[rev-vdW-DF2] α-cristobalite SiO2(101) slab bearing 4.9 single silanols (≡Si-OH) per square nanometer of surface, band of the O-H stretch of weakly hydrogen-bonded OH bonded to B (one mode per cell) at the reacting site before the step B-O-H* + Hf(NMe2)4 → B-O-Hf(NMe2)3* + HNMe2 (earlier: BCl3 binds at O-H and loses Cl as HCl, then H2O replaces the grafted group's Cl with OH, releasing HCl (twice)), computational cell 1.6 nm² in area (remark: such values missed their lab check in r2SCAN+rVV10): harmonic wavenumber = 3599 cm-1
[r²SCAN+rVV10] amorphous HfO2 with 6.7 OH per nm², band of the bend of OH bonded to two Hf (mixed with the symmetric Hf-O stretch of OH bonded to two Hf; the 7th highest in wavenumber of 7 such; one mode per cell) at the reacting site after the step O-HfCl3* + H2O → O-HfCl2(OH)* + HCl (earlier: HfCl4 binds at O-H and loses Cl as HCl), 1.2 nm² cell (remark: such values missed their lab check in r2SCAN+rVV10; one small patch, and a learned potential made the glass; the product may have lower forms): harmonic wavenumber = 380 cm-1